{"compound": "Ti5Cu3Al2", "space_group": "P3m1, #156", "system": "neutral vacancy on the copper sublattice (site 1 of 3), supercell of 40 atoms", "method": "HSE06", "D(E) averaged from about 0.4 eV below to about 0.4 eV above E_F [states/eV per atom]": 0.541}